## Ni at an Al site of the [$\bar{1}$11] Σ7 (321) symmetric tilt grain boundary in RuAl with the CsCl structure, Al substitutional site, 1.5 Å off the boundary plane, 1 solute/1.00 nm²
r2SCAN meta-GGA results
remark: not checked against measurements
solute binding energy relative to a substitutional site in bulk RuAl, negative if bound: -0.27 eV